Calculated properties

r2SCAN on r2SCAN+rVV10 geometries run on α-cristobalite SiO₂ (101) with silanol number αOH = 4.9 nm⁻² (single silanols), O atom (in H5O3Si2; bonded to H and O; accepting an H bond from O, donating an H bond to O) of the adsorbed product of the step O-SiH2(SiH3)* + O3 → O-SiH(SiH3)(OOOH)* (earlier: Si3H8 binds at O-H and loses SiH3 as SiH4), surface concentration Γ = 0.61 nm⁻² (remark: the product may have lower forms; less sure, as electrons probably drifted into a level that the hole pulls down) finished: final-state partial charge on O from Bader analysis, including the charge of the core hole = -0.39 e, gain in QTAIM electron population of the adsorbate due to the core hole (exaggerates the charge transfer) = 0.12
r2SCAN on r2SCAN+rVV10 geometries run on hydroxylated (1̄11) surface of monoclinic ZrO₂ with 4.5 bridging OH groups per nm², O atom (bonded to S) of intact adsorbed MeSO3H, surface concentration Γ = 0.75 nm⁻² (remark: at best metastable, as a reacted form is lower; a bond of the surface opens) finished: ground-state q_Bader(O) = -1.32 e, final-state partial charge on O from Bader analysis, including the charge of the core hole = -0.72 e, gain in QTAIM electron population of the adsorbate due to the core hole (exaggerates the charge transfer) = 0.11
r2SCAN on r2SCAN+rVV10 geometries run on hydroxylated m-HfO₂(1̄11) surface with terminal OH, bridging OH and H₂O coverages of 2.3, 2.3 and 2.3 nm⁻², surface O atom (bonded to 2 H and Hf; donating an H bond to O; 0.2 Å below the adsorbate-free surface's top heavy atom) beside intact adsorbed MoO2Cl2, surface concentration Γ = 0.76 nm⁻² (remark: a bond of the surface opens) finished: ground-state q_Bader(O) = -1.34 e, final-state partial charge on O from Bader analysis, including the charge of the core hole = -0.84 e
r2SCAN on r2SCAN+rVV10 geometries run on hydroxylated hexagonal La2O3(0001), with 10.0 OH per nm², surface O atom (bonded to 5 La; 3.3 Å below the adsorbate-free surface's top heavy atom) beside the adsorbed product of the step O-H* + AlCl3 → O-AlCl2* + HCl, coverage 0.83 per nm² (remark: one of several forms of this termination; the surface is metastable, as it has a lower form; the product may have lower forms) finished: ground-state q_Bader(O) = -1.39 e